Simulation summary

gas-phase reaction As(OH) → As + OH
functional: a collision-limit estimate on ωB97M-V//PBE0-D3(BJ)
remark: not checked against measurements
log10 of an upper bound on the high-pressure rate constant in s⁻¹ at 200 °C: -19.5
log10 of an upper bound on the high-pressure rate constant in s⁻¹ at 300 °C: -13.4
log10 of an upper bound on the high-pressure rate constant in s⁻¹ at 400 °C: -9.2

a-InGaZnO (In:Ga:Zn = 1:4:1), O atom (neighbours Ga at 1.85 Å (which has 4 O), Zn at 1.89 Å (4 O), In at 2.05 Å (5 O); 3.82 Å from the defect) at an O vacancy (charge +2; the missing O was bonded to 1 In and 2 Ga; nearest metals Ga at 1.7 Å, Ga at 2.1 Å, In at 2.8 Å, Zn at 3.0 Å and Ga at 3.4 Å)
functional: DFT (r2SCAN)
remark: such values missed their lab check; a learned potential made the glass
nuclear quadrupole coupling constant C_Q of ¹⁷O: 5.21 MHz
quadrupole asymmetry parameter η: 0.27

amorphous WO3 with 4.1 OH per nm² (a model of tungsten's native oxide) versus amorphous Si3N4 with 4.3 NH2 and 4.3 NH per nm², initial uptake of bis(acetylacetonato)dioxomolybdenum with no inhibitor, under 10 Pa of precursor
functional: transition-state theory on r2SCAN+rVV10 (no better than guessing on published processes)
remark: this method missed its lab check on sticking probabilities; first steps on ideal surfaces, not a film's selectivity; one patch of a glass that a learned potential made; the limits are for a further step that takes 1 s or no time; the slab has a lower form; this approach missed its lab check on selectivity; uptake on Si3N4 may be too low; uptake on oxidised W is rough
lower limit of log10 of the uptake rate on oxidized W over that on Si₃N₄ at 150 °C: -10.7
lower limit of log10 of the uptake rate on oxidized W over that on Si₃N₄ at 250 °C: -9.1
lower limit of log10 of the uptake rate on oxidized W over that on Si₃N₄ at 350 °C: -7.9
upper estimate of the log10 relative uptake rate, surface-oxidized W versus Si₃N₄, at 150 °C: 1.2
upper estimate of the log10 relative uptake rate, surface-oxidized W versus Si₃N₄, at 250 °C: -0.3
upper estimate of the log10 relative uptake rate, surface-oxidized W versus Si₃N₄, at 350 °C: -0.5

single Sb_Ru defect on a site 0.8 Å under the stepped (101̄5) surface of Ru
functional: r2SCAN+rVV10 on rescaled rev-vdW-DF2 geometries
remark: the same calculation in rev-vdW-DF2 missed its lab check on pure metals
substitution energy of Sb for Ru (Sb referenced to gas-phase SbH₃ minus 3/2 H₂, Ru to solid Ru): -2.98 eV
segregation energy ΔE_seg referenced to a like site 3.9 Å beneath the surface (negative values favour this site): -2.38 eV

asymmetric 90° grain boundary (-2 -2 1)/(1 2 -2) in C49 ZrSi2
functional: DFT (r2SCAN)
remark: nearly the same lattice carries on across it, as at a twin
r_max of the interstitial voids (to the nearest nucleus): 2.14 angstrom

bare Co(0001) slab, H2 adsorbed, cell footprint 0.84 nm²
functional: RPBE//r2SCAN+rVV10
remark: not checked against measurements
adsorption energy of the intact molecule, negative when bound: -0.01 eV

reactant complex of the gas-phase ligand exchange Cu(iPr-amd) + AlH(CH3)2 → CuH + Al(iPr-amd)(CH3)2, singlet; iPr-amd: N,N'-diisopropylacetamidinate
functional: PBE0-D3(BJ)//ωB97X-D3(BJ)
remark: not checked against measurements
enthalpy relative to the separated reactants at 298 K: -241.3 kJ mol⁻¹

reaction Sc(cyclo[C(CH2)CHCHCHCH])(MeCp)* → Sc(MeCp)* + cyclo[C(CH2)CHCHCHCH]* on Al/Sc-terminated Al3Sc(111)
functional: rev-vdW-DF2
remark: DFT didn't follow the whole path
Sc–C distance in the transition state, breaking bond: 4.39 angstrom
TS imaginary mode frequency with a frozen slab (absolute value): 54 1/cm
Q_ads^TS (Bader, net): -0.58 e
zero-point vibrational energy correction to the forward reaction barrier: -0.02 eV